rev-vdW-DF2 run on Pt on Mo's site in free-standing monolayer 2H-MoTe2 (remark: not checked against measurements) finished: formation energy when neutral (from fcc Pt and bcc Mo) = 2.14 eV
DFT-PBEsol run on Ca-V codoped zincblende AlN with 33.3% and 16.7% of the cations replaced, respectively, zero stress, one Al₂₄Ca₁₆V₈N₄₈ special quasirandom structure (SQS) (remark: not checked against measurements) finished: lattice constant a = 4.653 Å
r2SCAN+rVV10 run on otherwise unpassivated Si(001)-(2×1), reaction CH3* + H* → CH4(g) (recombinative desorption) at the two atoms of one dimer (Ge-CH3 and Ge-H), 2.36 nm² supercell (remark: this method missed its lab check on barriers; a higher saddle may lie on the way; other bonds change too; the surface rearranged as it relaxed) finished: activation barrier = 2.23 eV, reverse barrier (from the adsorbed products) = 1.44 eV
ωB97X-D3(BJ) run on gaseous ClF5, name: chlorine pentafluoride finished: Hirshfeld charge on the Cl atom = 0.64 e, least positive Hirshfeld charge on one F atom = -0.15 e, most positive Hirshfeld charge on one F atom = -0.05 e
r2SCAN+rVV10 run on clean W(110), reaction HfCl4 → HfCl4* (between the inhibitors) at a full inhibitor layer of (dimethylamino)trimethylsilane (bound by SiMe3(NMe2) → SiC5H14N* + ½ H2; 2.0 per nm²), surface cell area 1.48 nm² (remark: not checked against measurements; the inhibitors move aside, over an unknown barrier; the top may be a constrained point on the way into the layer) finished: transition-state energy (relative to the separated reactants) = -0.16 eV, activation barrier (from the adsorbed state) = 0.24 eV
HSE06 on r2SCAN geometries run on amorphous Ga2O3, O atom (neighbours Ga at 1.80 Å (which has 4 O), Ga at 1.81 Å (5 O), Ga at 1.89 Å (4 O); 2.72 Å from the defect) at an O vacancy (charge +1; the missing O was bonded to 3 Ga; nearest metals Ga at 1.7 Å, Ga at 1.9 Å, Ga at 2.4 Å, Ga at 3.3 Å and Ga at 3.6 Å) (remark: a learned potential made the glass; this form is never the stable one in HSE06) finished: net s spin on the atom (in its PAW sphere) = 0.007 electrons, net p spin on the atom (in its PAW sphere) = 0.035 electrons
DFT-r2SCAN run on non-crystalline In–Ga–Zn oxide with [In]:[Ga]:[Zn] = 3:1:2, O atom (bonded to 1 In, 1 Ga and 1 Zn; 3.78 Å from the defect) at interstitial H (charge +1; as a hydroxyl; nearest metals Ga at 2.7 Å, In at 2.8 Å, In at 2.8 Å, In at 2.8 Å and Zn at 2.9 Å) (remark: not checked against measurements; a learned potential made the glass; includes a lasting rearrangement of the glass; without the cell's charged background, about 0.2 eV higher per unit of positive charge; with the core hole its sign may differ) finished: initial-state O 1s binding-energy shift (relative to its element's mean in the defect-free film) = -0.37 eV, initial-state O 1s binding-energy shift (relative to the same atom without the defect) = 0.06 eV
RPBE on r2SCAN geometries run on cubic Nb (No. 229), Coᵢ diffusion (remark: the same calculation in r2SCAN missed its lab check) finished: energy of the highest saddle above the substitutional guest = 2.04 eV